Computed values

[DFT-PBEsol] Fe3Co2Ni (Cmmm), +3% uniaxial strain along [100], other dimensions held: mean nearest-neighbour distance = 2.426 Å, distance from iron to the closest atom in its first coordination shell = 2.412 Å, d_max from Fe to its first coordination shell = 3.035 Å